First-principles data

With r2SCAN meta-GGA, we obtain for orthorhombic Cr2SeS2 in Immm a conduction-band effective mass along b of 0.28 mₑ, an electron effective mass along the a axis of 7.7 mₑ and an electron effective mass m_e* along the c direction of 17 mₑ.
Calculations on rhombohedral Sr3MgPt8 in R3m with r2SCAN meta-GGA yield a R(450 nm) of 53 %, a R(550 nm) of 58 %, a R(633 nm) of 61 % and a R(650 nm) of 61 %.